Task: estimate the HSE result for a Be-on-B substitution paired with a Si-on-B substitution in hexagonal boron nitride (at the measured lattice, charge -1, spin 1/2, about C1 symmetry, nucleus: B with 3 N at 1.40 to 1.47 Å, 2.54 Å from the atom with the most spin) (remark: this charge is never the stable one; in a test radical the isotropic part was over 25% off the all-electron value).
Answer: isotropic ¹¹B hyperfine coupling constant -1.28 MHz and ¹¹B anisotropic hyperfine constant b (A∥ = a + 2b) 1.25 MHz